According to r2SCAN+rVV10, PtOsLaSi2 (I-4m2) has a formation energy of -0.94 eV/atom.
According to r2SCAN, IrSrGe3 (I4mm) has a density of 8.16 g/cm³, an energy above competing phases of -44 meV/atom, a cohesive energy of 4.69 eV/atom and a states at Fermi level of 0.32 per eV per atom.
According to r2SCAN+rVV10, BiMnNa (P63mc) has a largest atomic moment of 4.39 μB, a magnetisation of 0.00 T and a lead of parallel spins over the best other order of -64.9 meV per magnetic atom. In experiments on BiMnNa (PbFCl type, P4/nmm), the ordered moment is 4.58 μB (for Mn, extrapolated to 0 K).
According to r2SCAN, ScY3S2 (P4mm) has a formation energy of -1.50 eV/atom.
At the linear response in PBEsol level, Be5Lu (P6/mmm) shows an electron-phonon coupling λ of 0.38.
At the r2SCAN level, LiPd2H (I4/mmm) shows an energy above competing phases of 9 meV/atom and a states at Fermi level of 0.30 per eV per atom.
At the r2SCAN level, Tl3AgO2 (Ibam) shows a formation energy of -0.34 eV/atom.
According to HSE06, SiBrCl (P21/m) has a calculated band gap of 2.68 eV.
At the r2SCAN level, La3Sb5O12 (I-43m) (remark: without LO-TO splitting) shows a highest zone-center phonon of 676 cm-1.
At the r2SCAN+rVV10 level, praseodymium bromide (PrBr3) (P63/m) shows a lowest optical vibration of 78 cm⁻¹, a lowest polar vibration of 119 cm⁻¹ and a width of negative permittivity between 30 and 330 cm⁻¹ of 42 cm⁻¹.
At the r2SCAN level, TlMn2AsSe (I4mm) shows a density of 6.38 g/cm³, an energy above competing phases of -17 meV/atom and a cohesive energy of 3.36 eV/atom.
At the PBEsol, quasi-harmonic to first order level, Sn3Zr5N (P63/mcm) shows a mean linear thermal expansion from 300 to 1000 K by PBEsol of 9.5 10⁻⁶/K, a mean linear thermal expansion at 300 K by PBEsol of 8.9 10⁻⁶/K, a mean Grüneisen parameter at 300 K by PBEsol of 1.70 and a thermal pressure coefficient at 300 K by PBEsol of 3.41 MPa/K.